Computed values

## tetragonal CaTiO3 [I4/mcm]
HSE06 results
total magnetic moment per atom: 0.00 μ_B/atom

## NbZn [P4/mmm]
r2SCAN results
total magnetic moment per atom: 0.00 μ_B/atom

## Li2CdSiO4 [Pmn2_1]
r2SCAN results
total magnetic moment per atom: 0.00 μ_B/atom

## tetragonal lanthanum oxide chloride
vdW-DF3-opt2 results
total magnetic moment per atom: 0.00 μ_B/atom

## Co8H [P-3m1]
r2SCAN results
total magnetic moment per atom: 1.55 μ_B/atom

## VCoB4 [P6/mmm]
r2SCAN results
total magnetic moment per atom: 0.00 μ_B/atom

## Li2SrTe2 [P-3m1]
PBE results
total magnetic moment per atom: 0.00 μ_B/atom

## KCuTe [P63/mmc]
r2SCAN+rVV10 results
total magnetic moment per atom: 0.00 μ_B/atom